Calculations on a (101) slab of Ti5Mn3 [P4/mmm] (Ti termination above Ti, Ti, Ti and Ti and, on the other side, Mn termination above Mn and Mn) with DFT-r2SCAN yield a mean surface energy of 1.82 J/m² and a mean tensile surface stress averaged over directions of 1.7 N/m.